Golden-rule ionisation rates on PBE orbitals with energies corrected to HSE06 predicts that a zb-BN layer (thickness d = 17 µm, doping N = 2 × 10¹⁵ cm⁻³) has a hole impact-ionization threshold Eth of 7.93 eV. Golden-rule ionisation rates on PBE orbitals with energies corrected to HSE06 gives 22 µm of 3C-GaN, doped to 2e15 cm⁻³ a hole impact-ionization threshold Eth of 4.15 eV. Golden-rule ionisation rates on PBE orbitals with energies corrected to HSE06 predicts that a 16-micron film of 2H Al2GaInN4 doped to a level of 2 x 10^15 per cm³ has a hole impact-ionization threshold Eth of 4.10 eV. Golden-rule ionisation rates on PBE orbitals with energies corrected to HSE06 gives a 16-micron film of diamond-structure carbon containing 4 × 10¹⁵ dopants per cm³ a hole impact-ionization threshold Eth of 7.74 eV.